Calculated properties

r2SCAN on HSE06 geometries predicts that a substitutional beryllium impurity in diamond cubic Si (q = -1, S = 1/2, approximately C_3v symmetry) (remark: probably depends on the cell's size) has a net spin on all the Be atoms of 0.10 electrons and a net spin on all the Si atoms of 0.90 electrons.